reaction Ru(EtCp)2(g) + 37 O3(g) → Ru(s) + 14 CO2(g) + 37 O2(g) + 9 H2O(g) / ωB97M(2) with measured sublimation enthalpies (remark: the same calculation in ωB97M-V missed its lab check) / ΔH_rxn(298 K) -147.41 eV
otherwise H-covered Si(110), band of the symmetric Si-Cl stretch of Cl bonded to Si (one mode per cell) at the reacting site after the step SiH2Cl2(g) → SiHCl2* + H* (at two bonded surface atoms (bare Ge and bare Ge)), 1.3 nm² cell / rev-vdW-DF2 (remark: the product may have lower forms) / mean length of the bonds involved in the stretch 2.074 Å
non-crystalline In–Ga–Zn oxide with [In]:[Ga]:[Zn] = 1:3:2, Ga atom (bonded to 4 O at 1.81 to 1.90 Å) (the higher in coupling of 2 such), quenched, defect-free, sample ID 7 / DFT-r2SCAN (remark: such values missed their lab check; a learned potential made the glass) / ⁷¹Ga quadrupole coupling C_Q (eQV_zz/h) 19.6 MHz / quadrupolar asymmetry parameter ηQ 0.26
bare Co(0001) surface, F atom (bonded to 3 Co of the surface; one of 2 alike) of reacted XeF2 (split into Xe (with no bond to the surface) and 2 × F (on Co)), coverage 1.19 × 10¹⁴ cm⁻² / PBEsol ΔSCF on r²SCAN+rVV10 geometries (remark: not checked against measurements; other products may be lower) / F 1s XPS chemical shift referenced to F bonded to Xe in the free XeF2 molecule after addition of the adsorbate-free surface's work function -2.50 eV
gas-phase reaction Ru(vtms)(CO)4 → Ru(CO)4 + SiMe3(vinyl), vtms: vinyltrimethylsilane / a collision-limit estimate on ωB97M(2)//PBE0-D3(BJ) (remark: not checked against measurements) / maximum possible log10 k∞ at 200 °C, k∞ in s⁻¹ 4.3 / maximum possible log10 k∞ at 300 °C, k∞ in s⁻¹ 7.1 / maximum possible log10 k∞ at 400 °C, k∞ in s⁻¹ 9.0
gas-phase dissociation Ru(EtCp)Et(CO)2 → Ru(EtCp)Et(CO) + CO / PBE0-D3(BJ)//ωB97X-D3(BJ) (remark: not checked against measurements) / 0 K bond dissociation energy 1.64 eV
o-Hf0.5Zr0.5O2 layer with TiN(111) contacts on both sides and a surplus of 5.6 O atoms per nm², Ti atom (bonded to 3 N at 2.08 to 2.23 Å, 1 C at 2.09 Å and 2 O at 2.18 to 2.19 Å; bonded to the added C; in the electrode's outer plane that the polarization points away from) at C on O's site (1.4 Å outside the electrode's outer plane that the polarization points away from) in a stack / LAK ΔSCF on r²SCAN geometries (remark: atoms' shifts narrowly missed their lab check; one small model of the interface; the oxide has a head-to-head domain wall) / Ti 2p3/2 binding energy relative to the Fermi level, calibrated to one measured line 454.93 eV / ΔBE of Ti 2p (reference: mean line inside the electrode, defect absent) -0.09 eV
atomic O adsorbed on fluorinated α-Al2O3(1-102), with 8.2 terminal F and 8.2 bridging F per nm², coverage of 0.82 × 10¹⁴ cm⁻² / r²SCAN+rVV10 (remark: the gap nearly closes, so it's sensitive to the cell and method; the surface is metastable, as it has a lower form; a bond of the surface opens) / shortest adsorbate–surface O–Al distance 1.75 Å
GaN (wurtzite), Sr content 25% and Hf content 25% of cation sites, stress-free, Ga24Sr12Hf12N48 SQS supercell, one configuration / DFT (LDA) (remark: the same calculation in HSE06 missed its lab check) / calculated band gap Eg (counting any defect levels) 1.08 eV
amorphous InGaZnO4 of low density (5.24 g/cm³), O atom (bonded to 2 Ga and 1 Zn at 1.81 to 1.95 Å), defect-free, quenched sample 8 / LAK on r²SCAN geometries (remark: such values missed their lab check; a learned potential made the glass) / oxygen-17 quadrupolar coupling C_Q 3.66 MHz
In-doped rocksalt Al0.83Sc0.17N with 8.33% of the cation sites substituted, stress-free, Al36Sc8In4N48 SQS supercell, one configuration / DFT-r2SCAN (remark: the same calculation in r2SCAN+rVV10 missed its lab check) / energy relative to the wurtzite phase 317.6 meV per formula unit
pair of neutral C and Ru atoms in vacuum, lowest electronic state found, relative to the separated-atom limit / scalar-relativistic PBE0 (remark: not checked against measurements) / energy relative to the separated atoms at R = 1 Å 25.03 eV / energy relative to the separated atoms at R = 1.1 Å 10.53 eV / energy relative to the separated atoms at R = 1.2 Å 2.296 eV / energy relative to the separated atoms at R = 1.3 Å -2.302 eV / energy relative to the separated atoms at R = 1.4 Å -4.698 eV
aqueous-phase Si–H hydrolysis of SiH3-H by H2O, pure water, 3 explicit water molecules added, direct reaction, no adduct formed / PBE0-D3(BJ)/SMD//B3LYP-D4 (remark: this method missed its lab check; the change with temperature is unreliable) / log₁₀(k_TST/s⁻¹) per bond (pure H₂O, 80 °C) -5.8 / log₁₀(k_TST/s⁻¹) per bond (pure H₂O, 160 °C) -3.7
Ge(OH)F2–OGe(OH)3 + H2O (aqueous Ge–O cleavage, GeO2 cluster model), microsolvated by 3 additional waters, in pure water, associative channel / r²SCAN-D4/SMD//B3LYP-D4 (remark: this method missed its lab check) / Gibbs free energy change from the separated reactants to the fourth intermediate (an adduct) at 25 °C -5.8 kJ mol⁻¹ / ΔG of TS5 (Ge–O cleavage) vs. separated reactants at 25 °C -2.8 kJ mol⁻¹ / free energy of the product complex with respect to the isolated reactants at 25 °C -18.5 kJ mol⁻¹
interstitial O in amorphous In-Zn oxide (In:Zn = 2:1), at a site where it rests at charge 0 as a peroxide ion, with O bonded to In at 2.26 Å, In at 2.31 Å, In at 2.34 Å, and O bonded to In at 2.22 Å, In at 2.33 Å, Zn at 2.47 Å / DFT-HSE06 (remark: a learned potential made the glass; not checked against measurements, and a related check on crystals missed; the RPA puts such levels lower in energy; one site in one model) / transition level (2-/0) below Ec 0.63 eV
wurtzite ZnO (P63mc), Fe substituting for Zn, energetically preferred configuration in each charge state / DFT-r2SCAN (remark: not checked against measurements) / lowest eigenvalue of the elastic dipole tensor in charge state +1, with the Fermi level at the VBM (positive for lattice expansion) 1.6 eV / intermediate principal component of the defect elastic dipole in charge state +1, Fermi energy at the valence-band maximum, positive for a defect that expands the host 2.6 eV / largest principal value of the elastic dipole tensor in charge state +1 with the Fermi level at the VBM (positive for lattice expansion) 2.6 eV